{"formula": "Cd₂ZnSeTe₂", "sg": "#119", "case": "neutral Te_Se defect, 30-atom host supercell, chemical potentials taken from the elemental phases", "xc": "MACE-MPA-0 (machine-learned potential)", "formation energy E_f [eV]": 0.29}
{"formula": "Mn₃FeNi₁₂", "sg": "#65", "case": "neutral Vac_Mn defect (site 1 of 2), 32-atom host supercell, chemical potentials taken from the elemental phases", "xc": "DFT-HSE06", "remark": "doubtful: it includes the strain energy of another functional's geometry", "formation energy E_f [eV]": 3.17}
{"formula": "MgHfO3", "sg": "R-3", "case": "neutral Hf vacancy, 40-atom cell, from the pure elements", "xc": "DFT (LDA)", "remark": "doubtful: it includes the strain energy of another functional's geometry", "formation energy E_f [eV]": 16.95}
{"formula": "CoPdSi4", "sg": "R-3m", "case": "neutral Si-on-Co antisite, 24-atom cell, from the pure elements", "xc": "DFT-PBEsol", "formation energy E_f [eV]": 3.55}
{"formula": "PtSiSb", "sg": "#61", "case": "neutral Vac_Si defect, 24-atom host supercell, chemical potentials taken from the elemental phases", "xc": "r2SCAN+D3(BJ)+SOC", "remark": "doubtful: it includes the strain energy of another functional's geometry", "formation energy E_f [eV]": 2.47}
{"formula": "Rb₅NaO₂Te", "sg": "#123", "case": "neutral Vac_O defect, 36-atom host supercell, chemical potentials taken from the elemental phases", "xc": "r2SCAN+D3(BJ)-ATM", "formation energy E_f [eV]": 3.09}
{"formula": "ordered GaP₀.₃₇₅As₀.₅Sb₀.₁₂₅", "sg": "#6", "case": "neutral Vac_Ga defect (site 3 of 8), 32-atom host supercell, chemical potentials taken from the elemental phases", "xc": "PET-OMat-S+D3(BJ) (machine-learned potential)", "formation energy E_f [eV]": 2.56}
{"formula": "HfS₂", "sg": "#227", "case": "neutral Vac_Hf defect, supercell of 24 atoms, under sulfur-rich conditions", "xc": "DFT-PBEsol", "remark": "doubtful: the cell, or its vacuum, may be too small for this result", "formation energy E_f [eV]": 2.65}
{"formula": "In₂Au₄SbBi", "sg": "#139", "case": "neutral Au_Sb defect, 32-atom host supercell, chemical potentials taken from the elemental phases", "xc": "DFT-HSE06", "remark": "doubtful: it includes the strain energy of another functional's geometry", "formation energy E_f [eV]": 0.58}
{"formula": "NiSn2", "sg": "Fm-3m", "case": "neutral H interstitial, 24-atom cell, Sn-rich", "xc": "optB88-vdW", "formation energy E_f [eV]": 0.82}
{"formula": "Cs2TcBr4I2", "sg": "I4/mmm", "case": "neutral I vacancy, 36-atom cell, from the pure elements", "xc": "DFT-PBEsol", "remark": "doubtful: a missing or small moment may come from starting with too little spin, or none", "formation energy E_f [eV]": 0.84}
{"formula": "RbNaCuP", "sg": "#11", "case": "neutral Vac_P defect, 32-atom host supercell, chemical potentials taken from the elemental phases", "xc": "DFT-PBEsol", "formation energy E_f [eV]": 3.24}
{"formula": "Ba2TiRuO6", "sg": "P4/mmm", "case": "neutral Ti-on-Ru antisite, 40-atom cell, from the pure elements", "xc": "DFT-PBEsol", "formation energy E_f [eV]": -6.71}
{"formula": "Al₂B₄N₅As", "sg": "#146", "case": "neutral Bᵢ defect, 48-atom host supercell, chemical potentials taken from the elemental phases", "xc": "TM", "remark": "doubtful: it includes the strain energy of another functional's geometry", "formation energy E_f [eV]": 2.33}
{"formula": "MnS₂O₆F₂", "sg": "#147", "case": "neutral Vac_F defect, 33-atom host supercell, chemical potentials taken from the elemental phases", "xc": "DFT-r2SCAN", "remark": "doubtful: it includes the strain energy of another functional's geometry", "formation energy E_f [eV]": 3.51}
{"formula": "Sr2Ag3GaAl4", "sg": "P-4m2", "case": "neutral Ga interstitial, 30-atom cell, from the pure elements", "xc": "r2SCAN+SOC", "remark": "doubtful: it includes the strain energy of another functional's geometry", "formation energy E_f [eV]": 0.93}
{"formula": "CuGa2Te4", "sg": "P-42m", "case": "neutral Ga-on-Cu antisite, 28-atom cell, from the pure elements", "xc": "BEEF-vdW", "remark": "doubtful: it includes the strain energy of another functional's geometry", "formation energy E_f [eV]": -0.84}
{"formula": "Au₃GaAl₂", "sg": "#11", "case": "neutral Ga_Al defect (8-fold site), 24-atom host supercell, chemical potentials taken from the elemental phases", "xc": "r2SCAN+D3(BJ)-ATM", "formation energy E_f [eV]": 0.39}
{"formula": "MgScCu₄", "sg": "#216", "case": "neutral Sc_Mg defect, 48-atom host supercell, chemical potentials taken from the elemental phases", "xc": "DFT (LDA)", "remark": "doubtful: it includes the strain energy of another functional's geometry", "formation energy E_f [eV]": 0.22}
{"formula": "ZrCu₇Al₅", "sg": "#8", "case": "neutral Zr_Al defect (next to 5 Al, 8 Cu and 1 Zr), 26-atom host supercell, chemical potentials taken from the elemental phases", "xc": "DFT (LDA)", "remark": "doubtful: it includes the strain energy of another functional's geometry", "formation energy E_f [eV]": 0.55}
{"formula": "InGaAl3P5", "sg": "Cm", "case": "neutral Ga interstitial, 30-atom cell, from the pure elements", "xc": "DFT-HSE06", "remark": "doubtful: it includes the strain energy of another functional's geometry", "formation energy E_f [eV]": 3.68}
{"formula": "Ti₅NbAl₂C₄", "sg": "#156", "case": "neutral Vac_C defect (site 4 of 4), 48-atom host supercell, chemical potentials taken from the elemental phases", "xc": "PET-OMAD-S (machine-learned potential)", "formation energy E_f [eV]": 2.50}
{"formula": "In₅AlAs₃Sb₃", "sg": "#6", "case": "neutral Vac_In defect (site 1 of 5), 24-atom host supercell, chemical potentials taken from the elemental phases", "xc": "DFT-HSE06", "remark": "doubtful: it includes the strain energy of another functional's geometry", "formation energy E_f [eV]": 3.47}
{"formula": "Ga₃PAs₂", "sg": "#6", "case": "neutral Ga_As defect (site 2 of 4), 24-atom host supercell, chemical potentials taken from the elemental phases", "xc": "DFT-r2SCAN", "remark": "doubtful", "formation energy E_f [eV]": 2.00}
{"formula": "BaMg2InGa", "sg": "I4mm", "case": "neutral C interstitial, 25-atom cell, from the pure elements", "xc": "SevenNet-0 (machine-learned potential)", "formation energy E_f [eV]": 1.81}
{"formula": "Ti₂NbMo₅", "sg": "#139", "case": "neutral Vac_Mo defect (next to 2 Mo, 2 Nb and 4 Ti), 32-atom host supercell, chemical potentials taken from the elemental phases", "xc": "DFT-PBEsol", "formation energy E_f [eV]": 2.83}
{"formula": "CsSrBr₃", "sg": "#148", "case": "neutral Vac_Br defect, 30-atom host supercell, chemical potentials taken from the elemental phases", "xc": "DFT-PBEsol", "formation energy E_f [eV]": 4.13}
{"formula": "CsVS₂O₈", "sg": "#147", "case": "neutral Liᵢ defect, 36-atom host supercell, chemical potentials taken from the elemental phases", "xc": "vdW-DF-cx", "remark": "doubtful: it includes the strain energy of another functional's geometry", "formation energy E_f [eV]": -1.98}
{"formula": "Ir₃Rh", "sg": "#12", "case": "neutral Ir_Rh defect, supercell of 32 atoms, under iridium-rich conditions", "xc": "r2SCAN+SOC", "remark": "doubtful: it includes the strain energy of another functional's geometry", "formation energy E_f [eV]": -0.01}
{"formula": "La₂RhSi₃", "sg": "#191", "case": "neutral La_Rh defect, 24-atom host supercell, chemical potentials taken from the elemental phases", "xc": "DFT-HSE06", "remark": "doubtful: it includes the strain energy of another functional's geometry", "formation energy E_f [eV]": 3.90}
{"formula": "Zr₅C₄N", "sg": "#12", "case": "neutral Vac_Zr defect (site 1 of 3), 30-atom host supercell, chemical potentials taken from the elemental phases", "xc": "DFT-r2SCAN", "formation energy E_f [eV]": 9.50}
{"formula": "ordered Sn₀.₂₅Ge₀.₁₂₅Si₀.₆₂₅", "sg": "#35", "case": "neutral Si_Ge defect, 32-atom host supercell, chemical potentials taken from the elemental phases", "xc": "PET-OMat-S (machine-learned potential)", "formation energy E_f [eV]": 0.08}